Simulation summary

r2SCAN+D4 predicts that arsenic triselenide (P2$_{1}$/m, monoclinic) has a bulk modulus of 24 GPa. In the lab, As2Se3 (amorphous) shows a bulk modulus of 14 GPa.